Calculations on Ni₄GeSi₃ (space group P4mm) with MACE-MPA-0 (machine-learned potential) yield a bulk modulus of 174 GPa. With PET-OMat-S (machine-learned potential), we obtain for Ta5Ni (space group C2/m) a bulk modulus of 197 GPa. Calculations on Al₄GaP₂As₃ (space group R3m) with DFT-PBEsol yield a bulk modulus of 77 GPa. With hybrid DFT (HSE06), we obtain for UKF₆ (space group R3̄) (remark: doubtful) a bulk modulus of 10 GPa. With DFT (r2SCAN), we obtain for TaCaNO₂ (space group P4/mmm) a bulk modulus of 218 GPa. Calculations on InAl₂Ru₁₂ (space group I4/m) with PET-OMat-S (machine-learned potential) yield a bulk modulus of 227 GPa. Calculations on CdIn₂SrCl₆ (space group R3) (constrained to the CaIn₂CdCl₆ lattice) with DFT-PBEsol yield a bulk modulus of 28 GPa. Calculations on InGa4N5 (space group Cm) with MACE-MPA-0 (machine-learned potential) yield a bulk modulus of 145 GPa. Calculations on Pt₂Ta (space group Fd3̄m) (constrained to the TaCo₂ lattice) with MACE-MPA-0 (machine-learned potential) yield a bulk modulus of 831 GPa. Calculations on Cd₂GeSiAs₄ (space group I4̄2m) with PET-MAD-S 1.6 (machine-learned potential) yield a bulk modulus of 62 GPa. With DFT (r2SCAN), we obtain for YBa₂SrTe₄ (space group P2/m) a bulk modulus of 39 GPa. With PET-MAD-S 1.6+D3(BJ) (machine-learned potential), we obtain for Cd₂SeTe (space group P4̄m2) a bulk modulus of 44 GPa.